With r2SCAN, we obtain for Er on Ge's site in rutile GeO2 (space group P42/mnm) an erbium Bader net charge at a total defect charge of -1 of 2.21 e.